Calculations on PrCuSe2 (011) in P2_1/c with r²SCAN yield a surface energy per unit area of 0.47 J/m2.